First-principles data

At the r2SCAN level, Ca4GaP in No. 123 shows an atomic volume of 29.8 Å^3/atom.